DFT results

[SevenNet-l3i5 (machine-learned potential)] AlGaPSb in R3m, (112̄0) slab, 4.2 Å film: surface energy = 0.41 J/m2
[DFT (PBEsol)] bcc elemental iron, (0 0 1) slab, 18.5 Å film (remark: doubtful: it includes the strain energy of another functional's geometry): surface energy = 3.03 J/m2 [measured: Fe (Im-3m): mean surface energy = 1.95 J/m²]
[PET-OMat-S (machine-learned potential)] hexagonal rhenium diboride, (101̄0) slab, 5.0 Å film: surface energy = 2.96 J/m2
[DFT (PBE)] KLiS₂Zn in I4̄m2, (1 0 0) slab, 3.9 Å film (remark: doubtful: it includes the strain energy of another functional's geometry): surface energy = 0.34 J/m2
[MACE-MPA-0 (machine-learned potential)] epsilon-Ag₃Sn, (1 0 0) slab, 4.8 Å film: surface energy = 0.55 J/m2
[PW91] AlGa₂NP₂ in Imm2, (1 0 0) slab, 3.6 Å film (remark: doubtful: it includes the strain energy of another functional's geometry): surface energy = 0.68 J/m2
[DFT-LDA] Ag2CuSn in Pmn21, (100) surface, 6.9 Å film: surface energy = 0.96 J/m2
[MACE-MPA-0 (machine-learned potential)] AlInNSb in P3m1, (112̄0) slab, 5.9 Å film: surface energy = 0.37 J/m2
[r2SCAN meta-GGA] CoCuNi in P3m1, (112̄0) slab, 4.9 Å film (remark: doubtful: it includes the strain energy of another functional's geometry): surface energy = 2.25 J/m2
[DFT (PBE)] B2 CoGa in Pm3̄m, (1 1 0) slab, 12.2 Å film: surface energy = 1.36 J/m2
[DFT (PBE)] GaInS₃ in R32, (101̄0) slab, 7.4 Å film (remark: doubtful: it includes the strain energy of another functional's geometry): surface energy = -0.02 J/m2
[DFT-LDA] BiIn₂ in P6₃/mmc, (101̄0) slab, 9.5 Å film (remark: doubtful: it includes the strain energy of another functional's geometry): surface energy = 0.48 J/m2
[rigid-ion Morse (force field)] ZrTiO4 in I-4m2, (100) surface, 5.8 Å film: surface energy = 1.74 J/m2
[DFT (PBE)] Co₆MoSi₆ in P6/mmm, (101̄1) slab, 3.7 Å film: surface energy = 1.97 J/m2
[DFT (PBE)] antifluorite diiridium phosphide, (1 1 1) slab, 9.7 Å film: surface energy = 1.82 J/m2
[DFT (PBE)] Al₂Mg in P3̄m1, (0001) slab, 7.2 Å film: surface energy = 0.92 J/m2
[PBE+D3] CdMg₅O₆ in C2/m, (1 0 0) slab, 9.2 Å film (remark: doubtful: it includes the strain energy of another functional's geometry): surface energy = 2.72 J/m2
[PET-MAD-S 1.6 (machine-learned potential)] Ge₂Si₄VW₂ in Fmmm, (0 1 0) slab, 12.0 Å film: surface energy = 1.83 J/m2
[PBE+D3(BJ)] SSeTeZn₃ in Cm, (0 1 0) slab, 6.1 Å film (remark: doubtful: it includes the strain energy of another functional's geometry): surface energy = 0.53 J/m2
[DFT-LDA] Cr2SbTe in P-6m2, (11-20) surface, 8.0 Å film (remark: doubtful: it includes the strain energy of another functional's geometry): surface energy = 1.05 J/m2
[DFT (PBE)] Bi₂O₂Se (bismuth oxyselenide) in I4/mmm, (1 0 1) slab, 3.7 Å film (remark: doubtful: it includes the strain energy of another functional's geometry): surface energy = 0.39 J/m2
[PET-OMat-S (machine-learned potential)] Na3As-type Rb3As in P63/mmc, (0001) surface, 5.4 Å film: surface energy = 0.15 J/m2
[DFT (PBE)] MnP-type NiSi in Pnma, (110) surface, 8.4 Å film: surface energy = 1.83 J/m2
[DFT (PBE)] InNi₂Sb in Pmn2₁, (1 0 0) slab, 7.7 Å film: surface energy = 1.14 J/m2